Computed values

Ti₄CuAg [P4/mmm, #123] by r2SCAN → Bader volume averaged over Ti sites 13.6 Å3, Bader volume averaged over Cu sites 18.1 Å3, Bader volume averaged over Ag sites 21.9 Å3
TaFe₄Ga [F-43m, #216] by r2SCAN → Bader volume averaged over Ta sites 15.0 Å3, Bader volume averaged over Fe sites 12.1 Å3, Bader volume averaged over Ga sites 14.0 Å3
KYGe₂Cl₈ [P-1, #2] by r2SCAN+rVV10 → Bader volume averaged over K sites 21.3 Å3, Bader volume averaged over Y sites 14.1 Å3, Bader volume averaged over Ge sites 20.0 Å3, Bader volume averaged over Cl sites 32.6 Å3
ZnIn₂ [Fm-3m, #225] by r2SCAN → Bader volume averaged over Zn sites 18.5 Å3, Bader volume averaged over In sites 25.8 Å3
Cs₂RbKF₄ [P2/m, #10] by r2SCAN → Bader volume averaged over Cs sites 34.7 Å3, Bader volume averaged over Rb sites 26.2 Å3, Bader volume averaged over K sites 21.0 Å3, Bader volume averaged over F sites 18.3 Å3
Rb₃NaPu₂Se₆ [C2/m, #12] by r2SCAN+rVV10 → Bader volume averaged over Rb sites 28.6 Å3, Bader volume averaged over Na sites 9.9 Å3, Bader volume averaged over Pu sites 20.3 Å3, Bader volume averaged over Se sites 39.1 Å3
YVCo₂Sb₂ [Pmn2₁, #31] by r2SCAN → Bader volume averaged over Y sites 15.1 Å3, Bader volume averaged over V sites 11.6 Å3, Bader volume averaged over Co sites 15.8 Å3, Bader volume averaged over Sb sites 26.2 Å3
ScNiPtZn [I-4m2, #119] by r2SCAN → Bader volume averaged over Sc sites 9.6 Å3, Bader volume averaged over Ni sites 14.1 Å3, Bader volume averaged over Pt sites 22.0 Å3, Bader volume averaged over Zn sites 12.8 Å3
Th₂Pd₂In [P4/mbm, #127] by r2SCAN → Bader volume averaged over Th sites 23.2 Å3, Bader volume averaged over Pd sites 23.4 Å3, Bader volume averaged over In sites 26.9 Å3
Zr₅P₂Te₄ [R-3m, #166] by r2SCAN+rVV10 → Bader volume averaged over Zr sites 14.9 Å3, Bader volume averaged over P sites 24.0 Å3, Bader volume averaged over Te sites 34.2 Å3
Ba₂MnSi₂O₇ [P4₂/mnm, #136] by r2SCAN+U → Bader volume averaged over Ba sites 24.8 Å3, Bader volume averaged over Mn sites 12.6 Å3, Bader volume averaged over Si sites 2.9 Å3, Bader volume averaged over O sites 17.0 Å3
Ni₁₅Ti₄O₂₄ [P-3m1, #164] by r2SCAN+U → Bader volume averaged over Ni sites 8.3 Å3, Bader volume averaged over Ti sites 8.3 Å3, Bader volume averaged over O sites 11.5 Å3
Sr₆Pd₃Zn [P2₁/m, #11] by r2SCAN → Bader volume averaged over Sr sites 27.7 Å3, Bader volume averaged over Pd sites 45.7 Å3, Bader volume averaged over Zn sites 44.3 Å3
MgZr₂Rh [P4mm, #99] by r2SCAN → Bader volume averaged over Mg sites 7.1 Å3, Bader volume averaged over Zr sites 21.9 Å3, Bader volume averaged over Rh sites 27.8 Å3
Mg₂PdCu [P4/mmm, #123] by r2SCAN → Bader volume averaged over Mg sites 5.7 Å3, Bader volume averaged over Pd sites 27.8 Å3, Bader volume averaged over Cu sites 22.8 Å3
Ta₂Nb₃Mo₃ [Immm, #71] by r2SCAN → Bader volume averaged over Ta sites 17.2 Å3, Bader volume averaged over Nb sites 15.5 Å3, Bader volume averaged over Mo sites 18.4 Å3
MgZn₂O₃ [Cc, #9] by r2SCAN → Bader volume averaged over Mg sites 5.0 Å3, Bader volume averaged over Zn sites 10.7 Å3, Bader volume averaged over O sites 14.8 Å3
C12H11ClFeO [P21] by r2SCAN+rVV10 → Bader volume averaged over Fe sites 10.2 Å3, Bader volume averaged over H sites 6.4 Å3, Bader volume averaged over C sites 10.2 Å3, Bader volume averaged over O sites 18.4 Å3, Bader volume averaged over Cl sites 30.3 Å3
lanthanum pyrosilicate (La₂Si₂O₇) [C2/m, #12] by r2SCAN → Bader volume averaged over La sites 19.7 Å3, Bader volume averaged over Si sites 2.8 Å3, Bader volume averaged over O sites 16.7 Å3
Cs3Ir2O6 [R-3] by r2SCAN → Bader volume averaged over Cs sites 34.5 Å3, Bader volume averaged over Ir sites 12.8 Å3, Bader volume averaged over O sites 14.7 Å3
Y₄MnSe₇ [Cm, #8] by r2SCAN+rVV10 → Bader volume averaged over Y sites 15.2 Å3, Bader volume averaged over Mn sites 12.6 Å3, Bader volume averaged over Se sites 32.0 Å3
tetragonal sodium metatantalate [P4/mbm, #127] by r2SCAN → Bader volume averaged over Na sites 8.3 Å3, Bader volume averaged over Ta sites 8.9 Å3, Bader volume averaged over O sites 14.1 Å3
C₁₇H₁₁BCl₂F₂N₂O₂ [P-1, #2] by r2SCAN+rVV10 → Bader volume averaged over C sites 9.9 Å3, Bader volume averaged over H sites 6.1 Å3, Bader volume averaged over B sites 1.2 Å3, Bader volume averaged over O sites 16.1 Å3, Bader volume averaged over N sites 11.6 Å3, Bader volume averaged over Cl sites 29.0 Å3
La₆Ge₂SeS₃ [C2/m, #12] by r2SCAN+rVV10 → Bader volume averaged over La sites 23.3 Å3, Bader volume averaged over Ge sites 35.2 Å3, Bader volume averaged over Se sites 32.9 Å3, Bader volume averaged over S sites 29.8 Å3
MnAlGe [Pnma] by r2SCAN → Bader volume averaged over Mn sites 13.6 Å3, Bader volume averaged over Al sites 10.5 Å3, Bader volume averaged over Ge sites 19.3 Å3
Cs₃Tl₃HgBr₈ [R-3m, #166] by r2SCAN+rVV10 → Bader volume averaged over Cs sites 39.2 Å3, Bader volume averaged over Tl sites 34.1 Å3, Bader volume averaged over Hg sites 21.7 Å3, Bader volume averaged over Br sites 40.7 Å3
MgPd₈As₂ [Cm, #8] by r2SCAN → Bader volume averaged over Mg sites 5.8 Å3, Bader volume averaged over Pd sites 17.1 Å3, Bader volume averaged over As sites 14.2 Å3
SrCdCo₂F₈ [Cmmm, #65] by r2SCAN+U → Bader volume averaged over Sr sites 16.5 Å3, Bader volume averaged over Cd sites 14.3 Å3, Bader volume averaged over Co sites 10.0 Å3, Bader volume averaged over F sites 15.1 Å3
LiGdSn [P6₃mc, #186] by r2SCAN → Bader volume averaged over Li sites 3.7 Å3, Bader volume averaged over Gd sites 21.3 Å3, Bader volume averaged over Sn sites 46.3 Å3
LaCu6Ga4 [P-6m2] by r2SCAN → Bader volume averaged over La sites 21.4 Å3, Bader volume averaged over Cu sites 14.1 Å3, Bader volume averaged over Ga sites 15.4 Å3
ZnInCl₃ [P1, #1] by r2SCAN+rVV10 → Bader volume averaged over Zn sites 12.1 Å3, Bader volume averaged over In sites 31.8 Å3, Bader volume averaged over Cl sites 29.3 Å3
Ca2RhAuN [P4/mmm] by r2SCAN → Bader volume averaged over Ca sites 13.0 Å3, Bader volume averaged over Rh sites 22.8 Å3, Bader volume averaged over Au sites 33.0 Å3, Bader volume averaged over N sites 12.7 Å3